Ge2As2Te [Cmc21, no. 36] / r2SCAN+D4 / magnetic moment per atom: 0.00 μ_B/atom
CaCu2H5 [Cmmm, no. 65] / r2SCAN / magnetic moment per atom: 0.00 μ_B/atom
Hg2CdZnSe4 [I-4, no. 82] / r2SCAN+rVV10 / magnetic moment per atom: 0.00 μ_B/atom
RbGeH3 (germylrubidium) [R3m, no. 160] / r2SCAN / magnetic moment per atom: 0.00 μ_B/atom
Sc3AlB [Pm-3m, no. 221] / HSE06 / magnetic moment per atom: 0.00 μ_B/atom
PtGeS [P213] / r2SCAN+rVV10 / magnetic moment per atom: 0.00 μ_B/atom
MnH3AsO6 [P63, no. 173] / r2SCAN+rVV10 / magnetic moment per atom: 0.00 μ_B/atom
MgAlTe2Br [P3m1, no. 156] / r2SCAN+rVV10 / magnetic moment per atom: 0.00 μ_B/atom
HBO2 (metaboric acid) [R3, no. 146] / r2SCAN / magnetic moment per atom: 0.00 μ_B/atom
rock-salt lead telluride / r2SCAN+rVV10 / magnetic moment per atom: 0.00 μ_B/atom
PdAg3 [Pm-3m, no. 221] / r2SCAN / magnetic moment per atom: 0.00 μ_B/atom
Hg3PoBr4 [P1, no. 1] / r2SCAN+rVV10 / magnetic moment per atom: 0.00 μ_B/atom
CaPd2Zn2 [I4/mmm] / r2SCAN / magnetic moment per atom: 0.00 μ_B/atom
NaZr2N3 [Immm] / r2SCAN / magnetic moment per atom: 0.00 μ_B/atom
Na2SrPb [Pnma] / r2SCAN / magnetic moment per atom: 0.00 μ_B/atom
Ag2GeS3 [Cmc21] / r2SCAN / magnetic moment per atom: 0.00 μ_B/atom
CaSnS2 [R-3m, no. 166] / r2SCAN / magnetic moment per atom: 0.00 μ_B/atom
Ca2Au2PbBi [P3m1] / r2SCAN / magnetic moment per atom: 0.00 μ_B/atom
Na3LiW2O8 [P1] / r2SCAN+rVV10 / magnetic moment per atom: 0.00 μ_B/atom
Ca4O3 [R-3m] / r2SCAN+rVV10 / magnetic moment per atom: 0.00 μ_B/atom
K3Ti2O4F3 [Fmm2] / r2SCAN+rVV10 / magnetic moment per atom: 0.00 μ_B/atom
RbCu2S2 [I4/mmm, no. 139] / r2SCAN / magnetic moment per atom: 0.00 μ_B/atom
Sr2Pt [Fm-3m, no. 225] / r2SCAN+rVV10 / magnetic moment per atom: 0.00 μ_B/atom
Nb8S [Amm2] / r2SCAN / magnetic moment per atom: 0.00 μ_B/atom
KVW2O9 [Cmm2, no. 35] / r2SCAN / magnetic moment per atom: 0.00 μ_B/atom
CaGeN2 [Pna21, no. 33] / r2SCAN / magnetic moment per atom: 0.00 μ_B/atom
LaB3N4 [P-6m2] / r2SCAN / magnetic moment per atom: 0.00 μ_B/atom
Cd5Te4I2 [P-4m2, no. 115] / optB86b-vdW / magnetic moment per atom: 0.00 μ_B/atom
Cs2NbSCl5 [I4mm] / r2SCAN+rVV10 / magnetic moment per atom: 0.00 μ_B/atom
BaNb2O6 (barium metaniobate) [Pbcn, no. 60] / r2SCAN+rVV10 / magnetic moment per atom: 0.00 μ_B/atom
KCuZrS3 [Cmcm] / PBE / magnetic moment per atom: 0.00 μ_B/atom
BaSr [Pm-3m] / r2SCAN / magnetic moment per atom: 0.00 μ_B/atom